## α-quartz SiO2(10-10) with 7.6 vicinal silanols per nm², after adsorbing 1.5 HCl per nm², periodic surface cell, 1.31 nm² in area
r2SCAN+rVV10 results
mean QTAIM (Bader) atomic charge of added H bonded to 1 Cl: 0.44 e
mean bonded H-Cl interatomic distance, added H attached to 1 Cl: 1.341 Å

## clean TiO2-terminated tetragonal SrTiO3(001) surface after substitution of 2.5 O nm⁻² by 2 Cl each, periodic surface cell, 1.21 nm² in area
r2SCAN+rVV10 results
mean QTAIM (Bader) atomic charge of added Cl bonded to 2 Ti: -0.69 e
mean bonded Cl-Ti interatomic distance, added Cl attached to 2 Ti: 2.500 Å